Simulation summary

With LAK on r²SCAN geometries, we obtain for an O atom (of a hydroxyl; neighbours Ga at 1.83 Å (which has 4 O); H at 0.969 Å; 0.97 Å from the defect) at interstitial H (charge -1; as a hydroxyl; nearest metals Ga at 2.3 Å, Ga at 2.8 Å, In at 3.3 Å, In at 3.3 Å and In at 3.6 Å) in a-InGaZnO4 (cooling rate 270 K/ps) (remark: such values missed their lab check; a learned potential made the glass; metals trap two of the electrons, and in HSE06 such forms are almost never as stable as charge +1) a nuclear quadrupole coupling constant C_Q of ¹⁷O of -7.13 MHz and an asymmetry parameter η of the electric field gradient tensor of 0.81.